Simulation summary

TlSe-type In0.5Ga0.5Se by r2SCAN+rVV10 -> mean atoms-in-molecules (AIM) basin volume for In 25.4 Å^3, mean atoms-in-molecules (AIM) basin volume for Ga 13.7 Å^3, mean atoms-in-molecules (AIM) basin volume for Se 30.6 Å^3
V5Ru2Ir [I4/mmm, #139] by r2SCAN meta-GGA -> mean atoms-in-molecules (AIM) basin volume for V 10.0 Å^3, mean atoms-in-molecules (AIM) basin volume for Ru 17.8 Å^3, mean atoms-in-molecules (AIM) basin volume for Ir 21.3 Å^3
TiTa2VC4 [P2/m, #10] by r2SCAN meta-GGA -> mean atoms-in-molecules (AIM) basin volume for Ti 7.8 Å^3, mean atoms-in-molecules (AIM) basin volume for Ta 10.4 Å^3, mean atoms-in-molecules (AIM) basin volume for V 8.1 Å^3, mean atoms-in-molecules (AIM) basin volume for C 11.6 Å^3
Cr2Pd9Ag [P4/mmm, #123] by r2SCAN meta-GGA -> mean atoms-in-molecules (AIM) basin volume for Cr 10.6 Å^3, mean atoms-in-molecules (AIM) basin volume for Pd 15.9 Å^3, mean atoms-in-molecules (AIM) basin volume for Ag 15.0 Å^3
NiRuGe2 [Pmc21, #26] by r2SCAN meta-GGA -> mean atoms-in-molecules (AIM) basin volume for Ni 12.0 Å^3, mean atoms-in-molecules (AIM) basin volume for Ru 16.0 Å^3, mean atoms-in-molecules (AIM) basin volume for Ge 14.0 Å^3
Sc5AgGa2 [I4/mcm, #140] by r2SCAN meta-GGA -> mean atoms-in-molecules (AIM) basin volume for Sc 14.3 Å^3, mean atoms-in-molecules (AIM) basin volume for Ag 39.7 Å^3, mean atoms-in-molecules (AIM) basin volume for Ga 29.4 Å^3
BaMgAgAl2 [Imm2, #44] by r2SCAN meta-GGA -> mean atoms-in-molecules (AIM) basin volume for Ba 27.9 Å^3, mean atoms-in-molecules (AIM) basin volume for Mg 8.6 Å^3, mean atoms-in-molecules (AIM) basin volume for Ag 34.0 Å^3, mean atoms-in-molecules (AIM) basin volume for Al 27.4 Å^3
FeAgZn4 [P4/mmm, #123] by r2SCAN meta-GGA -> mean atoms-in-molecules (AIM) basin volume for Fe 12.8 Å^3, mean atoms-in-molecules (AIM) basin volume for Ag 16.8 Å^3, mean atoms-in-molecules (AIM) basin volume for Zn 13.7 Å^3